DFT results

## AgAuOF2 (No. 62)
PBE results
total magnetic moment per atom: 0.00 μB/atom

## ThIn3 (Pm-3m)
r2SCAN results
bulk modulus: 72 GPa

## Pb2ThF8 (No. 123)
HSE06 results
theoretical Eg: 5.63 eV

## Sr2PtH4 (I4/mmm)
r2SCAN results
r2SCAN electronic dielectric constant: 7.74

## U5IrSb3 (No. 193)
PBE results
E_f: -0.25 eV/atom

## NbCoSi (F-43m)
r2SCAN results
total magnetic moment per atom: 0.00 μB/atom

## Ti4WMoGa2 (No. 123)
r2SCAN results
cell volume per atom: 15.6 Å³ per atom

## CsCl-type ScCd
r2SCAN results
rigidity modulus: 37 GPa
E-modulus: 94 GPa

## BiCuPdO4 (No. 15)
r²SCAN+rVV10 results
remark: the magnetic order is undecided
total magnetic moment per atom: 0.04 μB/atom

## chalcopyrite ZnSiP2 (I-42d)
r²SCAN+rVV10 results
cell volume per atom: 18.8 Å³ per atom

## Li4SbS2Br3 (No. 11), compare: mixture
RPBE results
V0 (RPBE): 32.60 Å³ per atom
RPBE formation energy: -1.151 eV/atom

## Ni3Mn2TeO8 (No. 166)
r²SCAN+U results
theoretical density: 5.62 g/cc